| Compound | Symmetry | System | Functional | Remark | Result |
|---|---|---|---|---|---|
| ScAl | No. 221 | Ar bound to the Sc vacancy, Ar with 8 Al and 6 Sc neighbors | r²SCAN | - | shortest argon-aluminum distance 3.10 angstrom; shortest argon-scandium distance 3.14 angstrom; Ar offset from the closest perfect-lattice Sc position (a vacancy) 0.10 angstrom |
| IrAl | No. 221 | migration of the Ar interstitial, at the top of the highest barrier on the 3D diffusion pathway, 4 Al and 2 Ir neighboring Ar | r²SCAN | the real crystal is probably full of vacancies, unlike this ideal one | shortest argon-aluminum distance 2.14 angstrom; shortest argon-iridium distance 2.17 angstrom; d(Ar–nearest ideal Ir site) 1.57 angstrom; jump length of Ar 1.05 angstrom |